Calculated properties

[PBEsol on HSE06 geometries] aluminum nitride, antimony-on-nitrogen substitution, charge -1, spin 1/2, about Cs symmetry, nucleus: N with 4 Al at 1.86 to 1.92 Å, 1.92 Å from the atom with the most spin, mean of 2 alike: isotropic ¹⁴N hyperfine coupling a = 34.9 MHz, axial ¹⁴N hyperfine coupling b (A∥ = a + 2b) = 1.73 MHz, quadrupole coupling eQVzz/h of ¹⁴N = -1.09 MHz, net spin on the atom (in its Voronoi cell) = 0.049 electrons